Calculations on a surface Ti atom (bonded to 5 N, and to N of the adsorbate; 0.1 Å below the adsorbate-free surface's top heavy atom) beside intact adsorbed SiH3(NMe2) on bare TiN (100) substrate (surface concentration Γ = 0.86 nm⁻²) with RPBE ΔSCF on r2SCAN+rVV10 geometries (remark: its lab check passed, but had no case like this) yield a Ti 2p3/2 BE shift from the substrate signal of 0.01 eV.